Calculated properties

According to PET-MAD-S 1.6 (machine-learned potential), TlCdInCl6 in P312 (on the lattice of TlHgInCl6) has a frequency of the lowest Γ-point optical mode (negative values denote imaginary frequencies) of 32.12 1/cm.
According to HSE12s+SOC, CaLiZrIn in F-43m has an elastic tensor component C44 of 44.22 GPa, a Voigt-Reuss-Hill Poisson ratio ν_VRH of 0.236, a longitudinal wave speed cL in a polycrystal of 4.689 km/s, a speed of sound (shear waves, polycrystal) of 2.757 km/s and a Debye temperature ΘD from the average sound velocity of 315.2 K.